Computed values

Crystal, Symmetry, Case, Functional, Result
GaAlP2, P3m1, "(11-20) face, thickness t = 7.8 Å", GGA-PBE, mean distance to the nearest neighbour 2.340 Å; distance between the film's outermost nuclei 6.197 Å; shortest distance between two atoms 2.311 Å
TiTaGe2Si2, F222, "(110) surface, 4.2 Å film", GGA-PBEsol, mean distance to the nearest neighbour 2.509 Å; distance between the film's outermost nuclei 3.124 Å; shortest distance between two atoms 2.492 Å
Pb2SeS, -, two-dimensional (2D) nanosheet, GGA-PBEsol, mean distance to the nearest neighbour 2.732 Å; height between the outermost atoms 2.854 Å; lattice constant a 6.018 Å; lattice constant b 6.019 Å; mean distance from Se to its 5 nearest neighbours 2.969 Å; mean distance from S to its 5 nearest neighbours 2.941 Å
Sn2SiC, R3m, "(11-20) face, thickness t = 7.7 Å", LDA, mean distance to the nearest neighbour 2.098 Å; distance between the film's outermost nuclei 7.042 Å; shortest distance between two atoms 1.757 Å
FeB-type TiSi, Pnma, "(001) surface, 12.5 Å film", GGA-PBE, mean distance to the nearest neighbour 2.474 Å; distance between the film's outermost nuclei 11.71 Å; shortest distance between two atoms 2.388 Å
SnGeSeTe, Pm, "two-dimensional (2D) nanosheet, 3L", r2SCAN+rVV10, mean distance to the nearest neighbour 2.668 Å; height between the outermost atoms 14.46 Å; mean spacing of the layers 5.776 Å
NiW, P4/mmm, "(110) face, thickness t = 9.4 Å", GGA-PBEsol, mean distance to the nearest neighbour 2.545 Å; distance between the film's outermost nuclei 7.356 Å; shortest distance between two atoms 2.488 Å
wolframite-type scandium tantalate, -, "(010) face, thickness t = 17.0 Å", r²SCAN, mean distance to the nearest neighbour 1.937 Å; distance between the film's outermost nuclei 15.76 Å; shortest distance between two atoms 1.862 Å